Calculated properties

Formula, Space group, Functional, Remark, E_form [eV/atom]
NiCo3, P4/mmm, MACE-MPA-0 (machine-learned potential), -, 0.11
Ta2V3N5, P-6m2, DFT (PBEsol), -, -1.33
Sr2HfFeO6, Fm-3m, DFT (PBEsol), -, -2.78
MgSn3N4, Pm-3m, HSE06 hybrid DFT, -, 0.32
BeCd3S2Se2, R3m, PET-OMAD-S (machine-learned potential), -, -0.56
TiIr2, Pnma, OFR2, -, -0.78
TiPdAu6, C2/m, HSE06 hybrid DFT, doubtful: it includes the strain energy of another functional's geometry, -0.19
Zr2PdCu, P4/mmm, WC, -, -0.38
MoZrSnSe6, P312, rev-vdW-DF2, -, -0.64
ZrNiCuIn, F-43m, HSE06 hybrid DFT, doubtful: it includes the strain energy of another functional's geometry, -0.42
CaSnSb2O8, C2/m, SCAN, doubtful: it includes the strain energy of another functional's geometry, -1.97
Mg2CdGeSe4, Cm, DFT-LDA, doubtful: it includes the strain energy of another functional's geometry, -0.76
Ba2SnO4 (barium orthostannate), Fddd, HSE06 hybrid DFT, doubtful: it includes the strain energy of another functional's geometry, -2.36
CuSiNS, R3m, HSE06 hybrid DFT, doubtful: it includes the strain energy of another functional's geometry, 0.55
TeSe, P6_3mc, HSE06 hybrid DFT, doubtful: it includes the strain energy of another functional's geometry, 0.38
CoAgCuAl, Pmmm, r2SCAN meta-GGA, "doubtful: a missing or small moment may come from starting with too little spin, or none", 0.05
KAgHgS2, P1, SevenNet-0 (machine-learned potential), -, -0.49
Co3AgSn3, Cm, AM05, doubtful: it includes the strain energy of another functional's geometry, 0.16
Rh2CoNiAl4, P4/mmm, RPA@r2SCAN, -, -0.81
TaFePd4, Cmmm, HSE06 hybrid DFT, doubtful: it includes the strain energy of another functional's geometry, -0.42
Sc3PdNi2, P4/mmm, r2SCAN meta-GGA, -, -0.63
V6CuCo, Pm-3, SevenNet-l3i5 (machine-learned potential), -, -0.10
ordered Cu2GeSe1.5S1.5, Pm, DFT (PBEsol), -, -0.18
Hf6RuTeSe, P-6, revTPSS, doubtful: it includes the strain energy of another functional's geometry, -0.59
ScBiS3, R3c, DFT (PBEsol), -, -1.14
MnAgIn2Te4, I-42m, PET-OMat-S (machine-learned potential), -, -0.24
Mn7Ga2O6, C2/m, HSE06 hybrid DFT, -, -1.32
CrSb2Se6, R3, r2SCAN meta-GGA, doubtful: it includes the strain energy of another functional's geometry, -0.26
ordered Sr0.5Ba0.5HfO3, P4/mmm, LAK, doubtful: it includes the strain energy of another functional's geometry, -3.75
TaNi7, I4/mmm, AM05, doubtful: it includes the strain energy of another functional's geometry, -0.18
Rh2Cu4Al9, P-3m1, MS-PBEl, doubtful: it includes the strain energy of another functional's geometry, -0.49
Hf3Cr2C2N3, R3m, HSE06 hybrid DFT, doubtful: it includes the strain energy of another functional's geometry, -0.95